Computed values

Within DFT-r2SCAN, diffusion of the Sc self-interstitial along the coincidence interface of Al3Sc(111) with O-terminated α-quartz SiO2(0001) (matched at 3:4 surface cells, rotated by 30°, SiO2 strained by 1.7% and 1.7%) (remark: this method missed its lab check; an idealized interface; metastable, as the host can rebuild around the defect; the defect's lowest form includes an antisite, and might come apart; a lower structure may exist) is found to have a segregation energy from the same defect in bulk Al3Sc (negative if bound) of -4.41 eV.

Within DFT-PBEsol, diffusion of the pair of substitutional S and a vacancy on Al sites along the Σ5 (210)[001] symmetric tilt grain boundary in L12 Al3Sc (remark: not checked against measurements) is found to have a segregation energy from the same defect in bulk Al3Sc (negative if bound) of -2.21 eV.